Computed values

With DFT-r2SCAN, we obtain for Cd3YCs2F12 (No. 166) an electrons per atom (filled shells, Cs 5p) of 6.0, a band centre from the Fermi level (filled shells, Cs 5p) of -5.50 eV, an electrons per atom (filled shells, Y 4d) of 1.0, a band centre from the Fermi level (filled shells, Y 4d) of -2.20 eV, an electrons per atom (filled shells, Cd 4d) of 9.8 and a band centre from the Fermi level (filled shells, Cd 4d) of -5.06 eV. Calculations on Ca3Pt2Zn9 (Immm) with DFT-r2SCAN yield an electrons per atom (filled shells, Pt 5d) of 9.4, a band centre from the Fermi level (filled shells, Pt 5d) of -3.25 eV, an electrons per atom (filled shells, Zn 3d) of 10 and a band centre from the Fermi level (filled shells, Zn 3d) of -7.49 eV.